HSE06 predicts that a zinc–vacancy defect pair (Zn_Al–V_Al) in wurtzite AlN (P6₃mc) (charge -1, spin 3/2, about Cs symmetry, nucleus: Al with 4 N at 1.87 to 1.89 Å, 3.75 Å from the atom with the most spin, mean of 2 alike) has a quadrupole coupling eQVzz/h of ²⁷Al of -3.18 MHz, a field-gradient asymmetry η of 0.83, a net spin on the atom (in its Voronoi cell) of 0.000 electrons, a net s spin on the atom (in its PAW sphere) of -0.003 electrons, a net p spin on the atom (in its PAW sphere) of -0.005 electrons and a net d spin on the atom (in its PAW sphere) of 0.004 electrons.

PBEsol on HSE06 geometries gives Cl on O's site next to Zr on Al's site in alpha-Al2O3 (R-3c) (charge +1, spin 1/2, about C1 symmetry, nucleus: Al with 6 O at 1.80 to 1.99 Å, 3.18 Å from the atom with the most spin) a quadrupole coupling eQVzz/h of ²⁷Al of -4.04 MHz and a net spin on the atom (in its Voronoi cell) of 0.007 electrons.